r²SCAN predicts that hexagonal Mo3Se2S4 in P-6m2 has an ordinary refractive index of 3.846 and a refractive index for polarisation parallel to the c-axis of 2.309.

r²SCAN gives monoclinic Be2Si2As3P in C2 a n for E ∥ (θ = 7° from z, φ = 0° from x) of 3.053, a refractive index for light polarized along the b axis of 3.060 and a n for E ∥ (θ = 83° from z, φ = 180° from x) of 3.091.

r²SCAN predicts that Cd2ZnTe2Se in Cmc21 has a n (E ∥ a) of 2.692, a refractive index for light polarized along the b axis of 2.663 and a refractive index for polarisation parallel to the c-axis of 2.672.

r²SCAN gives Sr6Sc2Al4O15 in C2 a n for E ∥ (θ = 22° from z, φ = 0° from x) of 1.834, a refractive index for light polarized along the b axis of 1.834 and a n for E ∥ (θ = 68° from z, φ = 180° from x) of 1.847.